a-B0.22C0.21N0.22H0.35 (2.696 g/cc) was studied in r2SCAN (remark: a learned potential made the glass), where its static dielectric constant equals 7.36.
amorphous Sb16Ge11.5Ga10S62.5 was studied in a learned potential, where its density equals 3.401 g/cm³, its number density equals 37.34 atoms/nm³ and its mean coordination equals 2.678.
Within r2SCAN, a-SiO1.38N0.41 (remark: a learned potential made the glass) is found to have a static dielectric constant of 4.55.
Within r²SCAN with HSE06's shift, amorphous B61Y39 oxide (remark: a learned potential made the glass) is found to have a calculated Tauc gap of 6.45 eV and a refractive index at 633 nm of 1.740.
a-Si0.63Ca0.37O1.05N0.39 was studied in r2SCAN (remark: a learned potential made the glass), where its static dielectric constant equals 9.14.
a-TiO2-Ta2O5-ZrO2 (29.4 mol% ZrO2 and 17.6 mol% Ta2O5, balance TiO2) was studied in r²SCAN+rVV10 (remark: a learned potential made the glass), where its density equals 5.704 g/cm³, its Young's modulus equals 117 GPa, its mean coordination of the cations equals 5.96, its mean bond length equals 2.010 Å and its formation energy equals -3.29 eV/atom.
Within r²SCAN with HSE06's shift, a-ZnO-SiO2-WO3 (20 mol% SiO2 and 20 mol% WO3, balance ZnO) (remark: a learned potential made the glass) is found to have a calculated Tauc gap of 4.12 eV and a refractive index at 633 nm of 1.876.
Within r²SCAN+D3, a-S67.2Ge18Se14.8 (remark: a learned potential made the glass) is found to have a formation energy of -0.108 eV/atom.
a-Se60S29Ge11 was studied in r²SCAN with HSE06's shift (remark: a learned potential made the glass; this method failed a lab check: Tauc gap, between like materials), where its calculated Tauc gap equals 1.77 eV.
Within r2SCAN, amorphous Fe55Co30B15 (remark: a learned potential made the glass) is found to have a density of 7.785 g/cm³, a mean coordination of 12.4, a mean bond length of 2.480 Å and a formation energy of 0.0233 eV/atom.
amorphous Al70La30 oxide was studied in r²SCAN+rVV10 (remark: a learned potential made the glass), where its density equals 4.305 g/cm³, its Young's modulus equals 106 GPa, its mean coordination of the cations equals 5.13, its mean bond length equals 2.084 Å and its formation energy equals -3.40 eV/atom.
amorphous Si51B49 oxide was studied in r2SCAN (remark: a learned potential made the glass), where its static dielectric constant equals 3.56.
a-S67.2Si18Se14.8 was studied in r²SCAN+D3 (remark: a learned potential made the glass), where its formation energy equals -0.288 eV/atom.
amorphous Al56Y36Si8 oxide was studied in r2SCAN (remark: a learned potential made the glass), where its formation energy equals -3.357 eV/atom.
a-HfO2-Ta2O5-Nb2O5 (17.3 mol% Ta2O5 and 16 mol% Nb2O5, balance HfO2) was studied in r²SCAN with HSE06's shift (remark: a learned potential made the glass), where its calculated Tauc gap equals 4.42 eV and its refractive index at 633 nm equals 2.130.
amorphous Hf60Lu40 oxynitride with 50% N was studied in r²SCAN+rVV10 (remark: a learned potential made the glass), where its density equals 9.797 g/cm³, its Young's modulus equals 144 GPa, its mean coordination of the cations equals 5.61, its mean bond length equals 2.177 Å and its formation energy equals -2.70 eV/atom.
Within r²SCAN+rVV10, amorphous Si oxynitride with 13% N (remark: a learned potential made the glass) is found to have a density of 2.377 g/cm³, a Young's modulus of 93.7 GPa, a mean coordination of the cations of 3.98, a mean bond length of 1.642 Å and a formation energy of -2.65 eV/atom.
Within r²SCAN with HSE06's shift, amorphous Si57B43 oxynitride with 20% N (remark: a learned potential made the glass) is found to have a refractive index at 633 nm of 1.571.
Within r²SCAN+rVV10, amorphous C53B30N17 at 2.332 g/cm³ (remark: a learned potential made the glass) is found to have a Young's modulus of 258 GPa, a mean coordination of 3.22, a mean bond length of 1.496 Å, a formation energy of 0.0735 eV/atom and a pressure of 2.5 GPa.
amorphous Al74Sc26 oxide was studied in a learned potential, where its density equals 3.197 g/cm³, its number density equals 86.49 atoms/nm³ and its mean coordination of the cations equals 4.848.
Within r2SCAN, a-B2O3-SiO2 (33.3 mol% B2O3, balance SiO2) (remark: a learned potential made the glass) is found to have a static dielectric constant of 3.71.
a-Se55Sb45 was studied in r²SCAN with HSE06's shift (remark: a learned potential made the glass; this method failed a lab check: Tauc gap, between like materials), where its calculated Tauc gap equals 1.12 eV.
Within r2SCAN, amorphous Si54Al46 oxynitride with 54% N (remark: a learned potential made the glass) is found to have a static dielectric constant of 8.07.
Within r2SCAN, amorphous Si59La21Ti15Zr5 oxide (remark: a learned potential made the glass) is found to have a static dielectric constant of 12.2.